r²SCAN predicts that Ba3Ir3In (Cmcm) has a spectral reflectance R(λ) at 450 nm of 45 %, a spectral reflectance R(λ) at 550 nm of 44 %, a spectral reflectance R(λ) at 633 nm of 45 % and a spectral reflectance R(λ) at 650 nm of 45 %. r²SCAN gives CaPd2Al2 (I4/mmm) a spectral reflectance R(λ) at 450 nm of 61 %, a spectral reflectance R(λ) at 550 nm of 70 %, a spectral reflectance R(λ) at 633 nm of 77 % and a spectral reflectance R(λ) at 650 nm of 77 %.